Computed values

formula, space group, functional, remark, ΔH_f [eV/atom]
AsCa2O6V, I4/m, DFT-LDA, doubtful: it includes the strain energy of another functional's geometry, -2.5
Pb2HfTiO6, P4/mmm, GGA-PBEsol, -, -2.5
C3NbTa2, P-6, r2SCAN meta-GGA, -, -0.2
NbSiAs, P4/nmm, GGA-PBEsol, -, -0.7
S3SnSr, P6_3/mmc, GGA-PBE, -, -0.9
WGeSiO6, P2, GGA-PBEsol, doubtful: it includes the strain energy of another functional's geometry, -1.8
NbW2MoS8, P-6m2, rVV10, -, -1.0
AlCo6Ta, P-6m2, r2SCAN meta-GGA, -, -0.1